F-doped Σ3 (111)[11̄0] symmetric tilt grain boundary in bcc W, solute concentration at the boundary of 1 atom/0.70 nm² by DFT-PBEsol (remark: the same calculation in r2SCAN missed its lab check) -> impurity segregation energy from substitutional solution in bulk tungsten, energetically most favourable site (negative if bound) -2.79 eV